Computed values

crystal  symmetry  system  theory  result
Ti₈C₅  R3̄m  +1.5% uniaxial strain along [0001], other dimensions held  PBE  mean distance to the nearest neighbour 2.121 Å; shortest distance from Ti to its first shell of neighbours 2.111 Å; longest distance from Ti to its first shell of neighbours 2.175 Å
AgCuAl6  P4/mmm  +1.6% biaxial strain in the (001) plane, other dimensions held  LDA  mean distance to the nearest neighbour 2.767 Å; shortest distance from Cu to its first shell of neighbours 2.760 Å; longest distance from Cu to its first shell of neighbours 2.826 Å
MgZnO₂  Cm  +3% biaxial strain in the (001) plane, other dimensions held  PBEsol  mean distance to the nearest neighbour 2.006 Å; shortest distance from O to its first shell of neighbours 2.000 Å; longest distance from O to its first shell of neighbours 2.032 Å
Sn₅SSeTe₃  I4mm  on the lattice of Pb5SSeTe3  PBE  mean distance to the nearest neighbour 2.910 Å; mean distance from the Sn site to its 6 nearest neighbours 3.214 Å